DFT results

Q: What does RPBE give for ordered Ta$_{0.6}$Nb$_{0.4}$C (space group I4/mmm, no. 139)?
A: The adsorption energy of H by RPBE is 0.15 eV.

Q: What does RPBE give for the (101) surface of Mn2Fe6GeAs7 (space group Pm) (slab: large)?
A: The adsorption energy of H by RPBE is -0.24 eV, the adsorption energy of S by RPBE is -0.97 eV and the adsorption energy of H less that of S by RPBE is 0.73 eV.

Q: What does RPBE give for an ordered Pd$_{2}$In$_{0.5}$Al$_{0.5}$(120) slab (space group Pmn2$_{1}$, no. 31)?
A: The adsorption energy of H by RPBE is -0.34 eV.

Q: What does RPBE give for a CoNi$_{4}$Cu$_{11}$(0001) slab (space group R3m, no. 160) (slab: large)?
A: The adsorption energy of H by RPBE is -0.20 eV, the adsorption energy of S by RPBE is -0.96 eV and the adsorption energy of H less that of S by RPBE is 0.76 eV.

Task: estimate the RPBE result for the (001) surface of Cu9Hg4Be3Ge4Te20 (space group I-4).
Answer: adsorption energy of H by RPBE 0.82 eV, adsorption energy of CO by RPBE -0.45 eV and adsorption energy of H less that of CO by RPBE 1.27 eV

Task: estimate the RPBE result for the (011) surface of NaPtCu (space group Imma).
Answer: adsorption energy of H by RPBE -0.54 eV, adsorption energy of OH by RPBE -0.35 eV and adsorption energy of H less that of OH by RPBE -0.19 eV

Q: What does RPBE give for Ni2GaAlSi (space group P3m1, No. 156)?
A: The adsorption energy of H by RPBE is -0.17 eV.

Task: estimate the RPBE result for RhPt3Sb4 (space group P-3m1) (slab: large).
Answer: adsorption energy of H by RPBE -0.10 eV

Q: What does RPBE give for a Cs$_{2}$Pt$_{4}$Ge$_{3}$Si(001) slab (space group P$\bar{4}$m2, no. 115) (remark: relaxed again to a volume 9% larger than its try's)?
A: The adsorption energy of H by RPBE is 0.12 eV.

Task: estimate the RPBE result for a Pd$_{2}$PtGe$_{3}$(011) slab (space group Pnma, no. 62).
Answer: adsorption energy of H by RPBE -0.01 eV

Task: estimate the RPBE result for the (010) surface plane of Ni$_{2}$SiO$_{4}$ (nickel(II) orthosilicate) (space group Pnma, no. 62).
Answer: adsorption energy of H by RPBE -0.21 eV

Task: estimate the RPBE result for a Mo$_{6}$AsTe$_{6}$Br(01$\bar{1}$2) slab (space group R$\bar{3}$, no. 148) (remark: relaxed again to a volume 10% larger than its try's).
Answer: adsorption energy of H by RPBE -0.23 eV

Q: What does RPBE give for the (0001) surface of Ni2AuSn4 (space group R-3m) (slab: large)?
A: The adsorption energy of H by RPBE is 0.15 eV, the adsorption energy of CO by RPBE is -0.53 eV and the adsorption energy of H less that of CO by RPBE is 0.68 eV.

Q: What does RPBE give for the (11-21) surface of Mn2C (space group P-31m) (slab: large)?
A: The adsorption energy of H by RPBE is -0.84 eV.

Task: estimate the RPBE result for the (0001) surface plane of KTi2CO2 (space group P63/mmc, No. 194) (slab: large).
Answer: adsorption energy of H by RPBE 0.14 eV

Task: estimate the RPBE result for a La$_{2}$Ni$_{2}$Al(011) slab (space group Immm, no. 71).
Answer: adsorption energy of H by RPBE -0.64 eV, adsorption energy of N by RPBE -1.72 eV and adsorption energy of H less that of N by RPBE 1.08 eV

Task: estimate the RPBE result for the (111) surface of RhZnSb (space group F-43m).
Answer: adsorption energy of H by RPBE -0.01 eV

Task: estimate the RPBE result for the (3-1-24) surface of Ba2La12PdTe13 (space group R-3).
Answer: adsorption energy of H by RPBE -0.49 eV

Q: What does RPBE give for a V$_{2}$Ru$_{3}$Te(001) slab (space group I4/mmm, no. 139) (slab: large)?
A: The adsorption energy of H by RPBE is 0.11 eV, the adsorption energy of OOH by RPBE is 4.57 eV and the adsorption energy of H less that of OOH by RPBE is -4.46 eV.

Q: What does RPBE give for a Ba$_{3}$Ta$_{2}$O$_{7}$(001) slab (space group I4/mmm, no. 139) (slab: large)?
A: The adsorption energy of H by RPBE is -0.36 eV.

Task: estimate the RPBE result for a Pd$_{8}$CuSb$_{2}$(123) slab (space group Immm, no. 71).
Answer: adsorption energy of H by RPBE -0.30 eV, adsorption energy of S by RPBE -1.09 eV and adsorption energy of H less that of S by RPBE 0.79 eV

Q: What does RPBE give for the (11$\bar{1}$) surface plane of V$_{5}$S$_{8}$ (pentavanadium octasulfide) (space group C2/m, no. 12) (remark: relaxed again into space group P-1)?
A: The adsorption energy of H by RPBE is 0.06 eV.

Task: estimate the RPBE result for a Zr$_{3}$Ni$_{5}$Pd$_{4}$(0001) slab (space group P$\bar{3}$m1, no. 164) (slab: large).
Answer: adsorption energy of H by RPBE -0.36 eV, adsorption energy of CO by RPBE -0.78 eV and adsorption energy of H less that of CO by RPBE 0.42 eV

Task: estimate the RPBE result for a CoNi$_{7}$(211) slab (space group Fm$\bar{3}$m, no. 225).
Answer: adsorption energy of H by RPBE -0.41 eV, adsorption energy of OH by RPBE -0.60 eV and adsorption energy of H less that of OH by RPBE 0.19 eV